Simulation summary

| Compound | Symmetry | Method | Remark | Result |
|---|---|---|---|---|
| Ba₂BiSbS₅ | Cmc2₁ | r²SCAN+SOC | The undoped crystal's own electrons and holes change the coefficient by 10 μV/K or more up to 10²⁰ per cm³ at 300 K, up to 10²⁰ at 600 K and up to 10²⁰ at 900 K, and the second set's often at heavier doping and lower temperature too. Those values hang on the gap, and on giving electrons and holes the same relaxation time. r2SCAN can close a real gap. HSE06 gives these bands a gap of 0.22 eV | undoped Seebeck coefficient at 600 K in the density-of-states scattering model -3 μV K⁻¹; undoped Seebeck coefficient at 900 K in the density-of-states scattering model 27 μV K⁻¹ |
| grumiplucite (Bi2HgS4) | C2/m | HSE06+SOC | - | undoped Seebeck coefficient at 600 K in the density-of-states scattering model -888 μV K⁻¹ |
| Ba₃BN₃ | P4/mmm | HSE06+SOC | - | undoped Seebeck coefficient at 600 K in the density-of-states scattering model -946 μV K⁻¹ |
| ZnInON | Pmc2₁ | HSE06+SOC | - | undoped Seebeck coefficient at 600 K in the density-of-states scattering model -872 μV K⁻¹; undoped Seebeck coefficient at 900 K in the density-of-states scattering model -563 μV K⁻¹ |
| Sn₃O₄ | Pbam | r²SCAN+SOC | The undoped crystal's own electrons and holes change the coefficient by 10 μV/K or more up to 10¹⁸ per cm³ at 900 K, and the second set's often at heavier doping and lower temperature too. Those values hang on the gap, and on giving electrons and holes the same relaxation time. r2SCAN usually makes a gap too narrow. HSE06 gives these bands a gap of 1.77 eV | undoped Seebeck coefficient at 600 K in the density-of-states scattering model -164 μV K⁻¹ |
| NbNiTe₅ | Cmcm | r²SCAN+SOC | The undoped crystal's own electrons and holes change the coefficient by 10 μV/K or more up to 10²¹ per cm³ at 300 K, up to 10²¹ at 600 K and up to 10²¹ at 900 K, and the second set's often at heavier doping and lower temperature too. Those values, of which some even have their sign reversed, hang on the overlap, and on giving electrons and holes the same relaxation time. r2SCAN can close a real gap. HSE06 gives these bands no gap | undoped Seebeck coefficient at 300 K in the density-of-states scattering model 2 μV K⁻¹ |
| Sn₄TeS₃ | Pm | HSE06+SOC | - | undoped Seebeck coefficient at 300 K in the density-of-states scattering model 148 μV K⁻¹ |
| BiInO₃ | Pcca | r²SCAN+SOC | - | undoped Seebeck coefficient at 900 K in the density-of-states scattering model -949 μV K⁻¹ |